Calculated properties

Calculations on orthorhombic Ca3SnO5 (space group No. 36) (no spin) with r2SCAN meta-GGA yield a mass density of 4.38 g/cc and a cohesive energy of 5.44 eV atom⁻¹. Calculations on tetragonal Mn4CoIr (space group No. 123) with r2SCAN meta-GGA yield a formation energy from the elements of -0.29 eV atom⁻¹. With r2SCAN meta-GGA, we obtain for tetragonal AlSi6 (space group No. 141) a magnetic moment per atom of 0.00 μ_B/atom. With r2SCAN meta-GGA, we obtain for Ta3Mo3C (space group P4/mmm) an average volume per atom of 15.3 Å3/atom.